Computed values

At the DFT-r2SCAN level, a GaZn6Ca2(0001) slab in P-3m1 (outermost layer a half-occupied layer of Ga, subsurface Ca) shows a perpendicular relaxation of the outermost gallium atoms away from the slab's central plane of -1.01 Å.